DFT results

formula, space group, system, method, average volume per atom [A^3/atom]
orthorhombic ordered NbAs0.5P0.5, "Imm2, orthorhombic", -1% biaxial strain in the (100) plane, MACE-MPA-0 (machine-learned potential), 16.3
monoclinic GeO6Si2, "C2, monoclinic", +1.2% uniaxial strain along [100], rigid-ion Morse (force field), 13.9